Simulation summary

formula, symmetry, functional, result
zirconium germanate (ZrGeO4), P4/nbm, SevenNet-0 (machine-learned potential), shear modulus (Hill average) 70.37 GPa; Young's modulus (Hill average) 191.1 GPa; Poisson's ratio (Hill average) 0.357; longitudinal speed of sound in a polycrystal 7.349 km/s; transverse speed of sound in a polycrystal 3.461 km/s; elastic Debye temperature 525.7 K
Mg2TiSiO6, Cm, rigid-ion Morse (force field), shear modulus (Hill average) 63.33 GPa; Young's modulus (Hill average) 162.2 GPa; Poisson's ratio (Hill average) 0.280; longitudinal speed of sound in a polycrystal 7.892 km/s; transverse speed of sound in a polycrystal 4.360 km/s; elastic Debye temperature 650.5 K
PdRu3Ge2Si2, Pm, SevenNet-l3i5 (machine-learned potential), shear modulus (Hill average) 56.47 GPa; Young's modulus (Hill average) 152.5 GPa
SnGeSi14, P-42m, GFN1-xTB (tight binding), shear modulus (Hill average) 42.36 GPa; Young's modulus (Hill average) 108.5 GPa; elastic constant C11 124.3 GPa; elastic constant C12 61.38 GPa; elastic constant C13 62.15 GPa; elastic constant C33 124.5 GPa